Calculated properties

| crystal | method | forward barrier E$_a$,fwd, referenced to the adsorbed reactant [eV] |
|---|---|---|
| elementary step AlH$_2$* + * → AlH* + H* on Cu(111) | RPBE//rev-vdW-DF2 | 0.05 |